DFT results

Q: What does r²SCAN+rVV10 give for the reaction [C6H13S]* + Ru(tmm)(CO)3 → [C6H13S]Ru(tmm)(CO)2* + CO (Ru(tmm)(CO)3 = tricarbonyl(trimethylenemethane)ruthenium) at a full inhibitor layer of hexanethiol (bound by HexSH → C6H13S* + ½ H2; 6.1 per nm²), less one molecule per cell, on bare (111) face of copper (1.48 nm² supercell) (remark: not checked against measurements; a structure isn't fully relaxed; from a constrained structure, not a true saddle)?
A: The E_TS relative to the separated reactants is 2.80 eV and the surface reaction barrier starting from the adsorbed state is 3.36 eV.